WC run on La-Cu-Al compound LaCuAl3 in I4mm, (1 0 0) facet, 10.6 Å film finished: work function = 3.94 eV
PBEsol run on Nb-W-Mo compound Nb2W3Mo2 in R3m finished: lattice parameter along the a axis = 4.482 angstrom, length of lattice vector c = 19.33 angstrom
LDA run on zinc silicon nitride in P3m1, aluminum on the zinc site, 1 in 9 (remark: doubtful) finished: substitution energy = -1.87 eV
revTPSS run on cubic Laves phase CaIr2, nickel on the iridium site, 1 in 16 finished: DOS within ~0.4 eV of EF = 0.824 states/eV per atom
r2SCAN run on thorium ruthenium germanide (ThRu2Ge2) in I4/mmm, (1 0 0) facet, 4.2 Å film finished: average nearest-neighbor distance = 2.506 angstrom, vertical distance between the film's topmost and bottommost nuclei = 3.174 angstrom, shortest nearest-neighbor distance = 2.493 angstrom
PBE run on Al1 Ga2 N2 P1 in P3m1, carbon on the nitrogen site (site 4 of 4), 1 in 12 finished: DOS within ~0.4 eV of EF = 0.066 states/eV per atom
PBE run on bcc tantalum metal, (0 0 1) facet, 8.3 Å film finished: work function = 3.76 eV; vs measured: work function 4.15 eV (single crystal, (001) face)
MACE-MPA-0 (machine-learned potential) run on InGa2P3 in Imm2 finished: E_form = -0.35 eV/atom
SevenNet-l3i5 (machine-learned potential) run on tantalum(V) oxide in Cmmm, neutral missing oxygen atom (site 3 of 3), 28-atom cell, O-rich finished: defect formation energy = 5.96 eV
PBE run on InGa3AlAs5 in Imm2, Si substituting for As (site 5 of 5), 20% Si finished: lattice parameter along the a axis = 4.084 angstrom, unit-cell edge length b = 4.082 angstrom, length of lattice vector c = 29.48 angstrom, average bond length at the dopant site (4 nearest neighbors) = 2.471 angstrom, relative change in mean atomic volume = -0.900 %
PBEsol run on As1 Ga3 Sb2 in Cmc2_1, (1 1 0) facet, 8.3 Å film finished: surface energy γ = 0.50 J m⁻²
PBE run on tantalum vanadium carbide (Ta2VC3) in I4/mmm, (1 1 0) facet, 4.4 Å film finished: average nearest-neighbor distance = 2.097 angstrom, vertical distance between the film's topmost and bottommost nuclei = 2.221 angstrom, shortest nearest-neighbor distance = 2.039 angstrom